Computed values

O13 V6 (space group #12) was studied in LAK, where its spin contribution to the V magnetic moment equals 0.80 μB and its spin contribution to the O magnetic moment equals 0.16 μB.
Within revPBE+D3, K1 O10 V4 (space group #63) is found to have a spin contribution to the V magnetic moment of 0.19 μB.